First-principles data

| Crystal | Symmetry | System | Functional | Result |
|---|---|---|---|---|
| monoclinic La$_4$N$_2$O$_3$ | C2/m | - | DFT (PBEsol) | electron effective mass 1.08 m_e |
| hexagonal AlV$_4$MgC$_2$ | P$\bar{6}$m2 | (11$\bar{2}$0) surface, slab thickness = 4.4 Å | r2SCAN+D3(BJ) | work function φ 3.87 eV |